DFT (r2SCAN) gives orthorhombic Ta2Nb3B6 (Cmmm) an interband ε2 (0.5 eV) of 78, an interband ε2 (0.75 eV) of 47, an interband ε2 (1 eV) of 33, an interband ε2 (1.25 eV) of 28, an interband ε2 (1.5 eV) of 24 and an interband ε2 (2 eV) of 19.

DFT (r2SCAN) gives NdZnTl (P63/mmc) a mean interband ε2 from 800 to 2500 nm of 35.

r²SCAN+rVV10 shifted to the HSE06 gap gives MgHg2S3 (Imm2) a refractive index at 589 nm (along a) of 2.73, a refractive index at 589 nm (along b) of 2.69 and a refractive index at 589 nm (along c) of 2.73.

DFT (r2SCAN) predicts that cubic RhTeS (P213) has a volume of 19.2 Å³ per atom.